Calculated properties

[vdW-DF3-opt2] strontium calcium gold silicide (Sr2CaAu3Si6) in C2/m, monoclinic: volume = 21.1 Å3/atom